amorphous SiO2 with 4.1 OH per nm², reaction Mo(cht)(CO)3 → Mo(cht)(CO)2* + CO (Mo(cht)(CO)3 = tricarbonyl(cycloheptatriene)molybdenum) at a full inhibitor layer of bis(dimethylamino)dimethylsilane (bound by SiMe2(NMe2)2 + H* → SiC4H12N* + C2H7N; 2.1 per nm²), 1.45 nm² cell / r2SCAN+rVV10 (remark: not checked against measurements; an unconfirmed saddle; one patch of a glass that a learned potential made; other bonds change too; the slab has a lower form) / E_TS relative to the separated reactants 1.47 eV / activation energy from the adsorbed state 2.31 eV / transition-state energy difference between the inhibited and uninhibited surfaces (inhibited − uninhibited, each at its best site) 0.79 eV